Computed values

r2SCAN meta-GGA run on gallium arsenide (F-43m), constant hydrostatic P = 8 GPa, tension ∥ [111], other σij relaxed, σ and ε referenced to the state under P alone finished: length of the most stretched Ga–As bond at 23.8% tensile strain = 2.917 angstrom, length of the most stretched Ga–As bond at 25% tensile strain = 2.980 angstrom